Simulation summary

gallium aluminum phosphide (Ga2AlP3) (P3m1) by PBE -> lattice constant a 3.894 Å, lattice constant c 9.535 Å
In2GaN2As (Imm2), (010) surface, 3.7 Å film by LDA -> work function 3.87 eV
La, (10-10) film, about 10 Å thick, with Li for the outermost La by PBEsol -> work function 3.23 eV
zinc-blende GaP (F-43m), (110) surface, 7.7 Å film by PBE+D3(BJ) -> calculated smallest direct gap 1.859 eV; vs lab value: bulk GaP (F-43m): smallest direct gap = 2.74 eV (gap at the Γ point)
B1 indium nitride by PBE (remark: doubtful) -> density of states within about 0.2 eV of the Fermi level 0.016 states/eV per atom
ordered Bi2Se0.5S2.5 (Pm) by vdW-DF-C09 -> calculated band gap 0.35 eV
ordered InP0.5Sb0.5 (R-3m) by PBE -> formation energy 0.02 eV per atom
ordered NiS0.5Te0.5 (R3m), 2D sheet, 4 layers thick by PBE+D3(BJ) -> mean distance to the nearest neighbour 2.318 Å, height between the outermost atoms 21.34 Å, mean spacing of the layers 5.998 Å